Calculated properties

| crystal | space group | functional | bulk modulus [GPa] |
|---|---|---|---|
| Sr3Ni4Cu4 | I-43m | DFT (r2SCAN) | 75 |